formula, space group, method, remark, net moment [μB/atom]
KNi2P2, I4/mmm, r2SCAN+rVV10, -, 0.00
cubic KBH4, #216, DFT-PBE, -, 0.00
monoclinic VLaKO4, #11, r2SCAN+rVV10, the magnetic order is undecided, 0.00
orthorhombic Pt3CaGe2, #74, DFT (r2SCAN), -, 0.00